First-principles data

DFT-HSE06 run on La2ZrO5 (space group C2/c) finished: ΔEf = -3.57 eV per atom
DFT-PBEsol run on Sc5S7 (space group C2/m) finished: K0 = 92 GPa
DFT-r2SCAN run on V2Sb (space group Pmmn), no spin finished: mass density = 7.54 g/cm³, cohesive energy (E_coh) = 4.09 eV per atom, Fermi-level density of states = 0.624 per eV per atom
DFT-r2SCAN run on ZrSi2 (zirconium disilicide) (space group Cmcm) finished: ΔEf = -0.66 eV per atom; vs experiment: formation enthalpy -159 kJ/mol, or -0.549 eV/atom (C49, 298 K)
DFT (LDA) run on Zr2InN MAX phase finished: modulus of rigidity (G) = 89 GPa, elastic modulus (E) = 223 GPa
DFT-r2SCAN run on VBO4 (space group I-4) finished: modulus of rigidity (G) = 24 GPa, elastic modulus (E) = 52 GPa
r²SCAN+U run on CsFeSiO4 (space group Pna21) finished: modulus of rigidity (G) = 20 GPa, elastic modulus (E) = 53 GPa
r²SCAN+rVV10 run on (1 1 0)-oriented zincblende magnesium telluride surface, against: CdTe finished: ionization energy (IE) calculated with a semilocal XC functional = 6.14 eV, E_vac − E_CBM (semilocal DFT) = 3.10 eV
DFT-r2SCAN run on K2Mo3Se18 (space group P21) finished: modulus of rigidity (G) = 8 GPa, elastic modulus (E) = 20 GPa
r²SCAN+rVV10 run on RbNaO (space group P4/nmm) finished: mean atomic volume = 17.4 Å³ per atom
DFT-r2SCAN run on Ti15WS32 (space group R-3m) finished: calculated electronic band gap = 0.00 eV
DFT-r2SCAN run on D022 HfAl3 (space group I4/mmm), (213) surface finished: work function = 4.00 eV